First-principles data

Within DFT (PBEsol), monoclinic Cr2GaC (chromium gallium carbide) (space group C2/m) (remark: doubtful: it relaxed to a cell whose proportions differ from the given one's by over 8%) is found to have an elastic constant C12 of 93.06 GPa, an elastic constant C13 of 129.2 GPa, an elastic constant C33 of 351.8 GPa, an elastic constant C44 of 46.17 GPa, a largest spin moment on one atom of 0.651 μB and a Poisson's ratio (Hill average) of 0.321.
cubic CoZn (space group Pm-3m) was studied in optPBE-vdW, where its elastic constant C12 equals 141.7 GPa, its elastic constant C44 equals 117.3 GPa and its Poisson's ratio (Hill average) equals 0.339.
tetragonal HfMnRu2 (space group P4/mmm) was studied in DFT (PBEsol), where its elastic constant C12 equals 113.3 GPa, its elastic constant C13 equals 162.0 GPa, its elastic constant C33 equals 332.9 GPa, its elastic constant C44 equals 124.5 GPa, its largest spin moment on one atom equals 3.257 μB and its Poisson's ratio (Hill average) equals 0.284.